## gas-phase adduct of SiH2I2 with HN(CH3)2 preceding protonolysis to SiH2IN(CH3)2 and HI, total electron spin 0
ωB97X-D3(BJ) results
H–I distance (bond formed in the reaction): 2.98 Å
H–I Mayer BO (bond made in the reaction): 0.00

## reaction NiCp2* → Ni(Cp)* + (Cp)* on Ni/Si-terminated NiSi(111) precovered with 3.9 I per nm², supercell area of 1.54 nm²
harmonic transition-state theory on optB88-vdW//rev-vdW-DF2 results
remark: the same calculation in rev-vdW-DF2 missed its lab check on clean surfaces' barriers; the layer rearranges into a higher form than its reference, and a lower one may exist; DFT didn't follow the whole path; may be too fast, as any rise to the separated fragments isn't counted
log10 k_fwd (s⁻¹) at 200 °C: 0.6
log10 k_fwd (s⁻¹) at 300 °C: 2.8
log10 k_fwd (s⁻¹) at 400 °C: 4.3

## a-InGaO (In:Ga = 1:2), O atom (bonded to 2 In and 1 Ga; 2.91 Å from the defect) at an O vacancy (charge 0; the missing O was bonded to 3 Ga; nearest metals Ga at 1.5 Å, In at 2.2 Å, Ga at 2.8 Å, Ga at 2.9 Å and Ga at 3.4 Å)
LAK on r2SCAN geometries results
remark: such values missed their lab check; a learned potential made the glass
¹⁷O QCC (C_Q): -3.60 MHz

## HfO2 (Pca21), Zr–Zr defect pair (Zr_Hf–Zr_Hf), charge -1, spin 1/2, about C1 symmetry, nucleus: O with 2 Hf at 2.11 to 2.12 Å and 2 Zr at 2.20 to 2.26 Å, 2.2 Å from the atom with the most spin
r2SCAN on HSE06 geometries results
remark: the electron may be partly the host's own; in a test radical the isotropic part was over 25% off the all-electron value
isotropic part of the ¹⁷O hyperfine tensor: -10.7 MHz
anisotropic part b of the ¹⁷O hyperfine interaction (A∥ = a_iso + 2b): -6.17 MHz

## O at the Σ5 (310)[001] symmetric tilt grain boundary in fcc Ir, one solute atom per 0.94 nm²
r²SCAN results
remark: only its sign was checked against measurements
Rice-Wang change in work of separation per solute atom, solute left in its as-cleaved position (negative if embrittling): -2.62 eV
change in work of separation per unit area (solute left in its as-cleaved position): -0.45 J/m²

## α-Al2O3, N–Cl defect pair (N_O–Cl_O), charge-state-specific ground-state geometry
DD-r2SCAN results
remark: not checked against measurements
Ω_rel at q = 0: 13.8 Å3
biaxial strain coefficient of the formation energy, (001) plane, tensile strain positive, charge state q = 0: -371 meV/%
strain derivative of the defect formation energy for uniaxial stress along [100] (tensile strain positive), charge state 0, minimum over defect orientations: -147 meV/%
strain sensitivity of the defect formation energy under [100] uniaxial tensile stress, signed maximum over orientations (q = 0): -113 meV/%

## zinc-blende Si0.5Ge0.5 (F-43m), Re-for-Si substitution, an ordered alloy, charge 0, spin 1/2, about D2d symmetry, nucleus: Si with 4 Ge at 2.40 Å, 7.85 Å from the atom with the most spin, mean of 4 alike
HSE results
remark: the isotropic part lacks core polarization
²⁹Si HFC A_xx (principal value of smallest magnitude): 1.29 MHz
intermediate-magnitude principal value of the ²⁹Si hyperfine tensor: 1.31 MHz
²⁹Si principal hyperfine coupling constant of largest magnitude: 1.83 MHz

## baddeleyite (ZrO2), vacancy–Ga defect pair (V_O–Ga_Zr), charge +2, spin 1/2, on the O site with 3 Zr at a mean 2.09 Å, about C1 symmetry, nucleus: Zr with 7 O at 2.04 to 2.28 Å, 4.7 Å from the atom with the most spin
DD-PBE0 on HSE06 geometries results
quadrupolar coupling constant of ⁹¹Zr: -29.9 MHz
∫(ρ↑ − ρ↓) dV over the atom's Voronoi cell: 0.002 electrons